Simulation summary

## acetylacetone (enol) adsorbed on a free monolayer of WS2, molecular adsorption, coverage 0.72 nm⁻²
r2SCAN+rVV10 results
nearest nonbonded approach of adsorbate H to surface S: 2.90 Å

## MeOH adsorbed on a free monolayer of MoS2, with one top S in 16 missing, molecular adsorption, coverage 0.72 nm⁻²
r2SCAN+rVV10 results
nearest nonbonded approach of adsorbate H to surface S: 2.79 Å
largest-magnitude change in C-H bond length on adsorption (signed): -0.006 Å
largest-magnitude change in O-H bond length on adsorption (signed): 0.004 Å
largest-magnitude change in C-O bond length on adsorption (signed): 0.003 Å